DFT results

- Sc5Bi4Te (I4/m, No. 87): N12 density of states within about 0.2 eV of the Fermi level 0.346 states/eV per atom
- Ni3AgSn2Bi (Cm, No. 8), (010) face, 6.3 Å film: HISS work function 4.49 eV